diamond (carbon), substitutional Rh, charge state +1 / r2SCAN / rhodium–carbon distance for the 4 closest carbon neighbors: 1.82 angstrom / Rh–C stretching force constant for the 4 nearest C neighbors: 28.8 eV/Å²